formula & symmetry & system & functional & remark & result \\
\hline
CoPSe & #29 & (100) surface plane, thickness t = 11.0 Å & DFT-HSE06 & - & computed energy band gap 1.00 eV \\
NbMo3C2N2 & #187 & neutral V_Mo (next to 3 C and 3 N), supercell size: 32 atoms, reference: pure elements & DFT-PBEsol & - & formation energy 4.10 eV \\
Y-Sc-In compound Y5Sc4In4 & #87 & (101) surface plane, thickness t = 8.8 Å & DFT-PBEsol & - & surface energy per unit area 1.29 J/m^2 \\
Cr2As & P4/nmm & V substituting for Cr (9-fold site), 1 in 16 & DFT-PBEsol & doubtful & average DOS within approximately ±0.4 eV of the Fermi level 0.892 states/eV per atom; spin polarization near the Fermi level -15.81 %; total spin moment per cell 5.323 μB; largest atomic spin magnetic moment 1.464 μB \\
Cd5S3Se2 & #71 & Bi_S (site 1 of 2), sublattice concentration 1/9 & DFT-PBEsol & doubtful: it relaxed to a cell whose proportions differ from the given one's by over 8% & substitution energy E_sub 2.50 eV \\
BiAsSe & Pnma & - & DFT-PBEsol & - & mean atomic volume 25.1 A^3/atom \\
In2SSeTe & - & neutral In vacancy (5-fold site) in a sheet, 35-atom cell & DFT-r2SCAN & doubtful: the cells may differ in a second way, such as a distortion that only some of them made, so their differences needn't come from the stated change & geometric thickness (center to center of the outermost atoms) 6.738 Å; mean radial shift ⟨Δr⟩ of the defect's first neighbours (negative if inward) -0.283 Å; largest host-atom relaxation distance 1.709 Å \\
MgY4Ag5 & P4/mmm & - & DFT-r2SCAN & - & average DOS within approximately ±0.4 eV of the Fermi level 0.651 states/eV per atom \\